[r²SCAN molecular dynamics] rearranged form of bare monoclinic HfO2(001), then modified (O replaced by S: 11.4 per nm²), recoil ejection of HfS from the surface, kick along the outward normal to the group HfS as a whole with ligands that it shared with its neighbours, which has 2 Hf-O, 4 Hf-S and 2 S-Hf bonds to the surface and whose Hf lies 1.36 Å below the highest atom, 1.06 nm² cell at 0 K, one trajectory after a recoil of 19.54 eV: magnetic moment within the HfS's atomic spheres (at 301.03 fs) = 0.00 μB, magnetic moment within the HfS's atomic spheres (at 349.03 fs) = 0.00 μB